Crystal	Space group	System	Theory	Remark	Result
Cd2PbS3	P63mc	-	DFT-r2SCAN	doubtful: two programs disagree under PBEsol	electron effective mass m* 0.61 m₀
Ba2ScO3	Immm	+1.5% uniaxial strain along [001]	rev-vdW-DF2	-	mean atomic volume 19.0 Å³/atom